DFT results

Task: estimate the r2SCAN ΔSCF on r2SCAN+rVV10 geometries result for a C atom (in a molecule with no bond to the surface; bonded to H and 2 C; one of 5 alike) of intact adsorbed SiPh(OMe)3 on amorphous SiO2 surface at a coverage of 4.1 OH per nm² (coverage 0.69 per nm²) (remark: not checked against measurements; one small patch, and a learned potential made the glass; the surface is metastable, as it has a lower form).
Answer: core-level C 1s binding-energy shift (relative to C bonded to H and 2 C in gaseous SiPh(OMe)3, 1.39 and 1.39 Å from its heavy neighbours) -0.56 eV, initial-state part of the C 1s shift (relative to C bonded to H and 2 C in gaseous SiPh(OMe)3, 1.39 and 1.39 Å from its heavy neighbours) 0.24 eV and final-state (screening) part of the C 1s shift (relative to C bonded to H and 2 C in gaseous SiPh(OMe)3, 1.39 and 1.39 Å from its heavy neighbours) -0.80 eV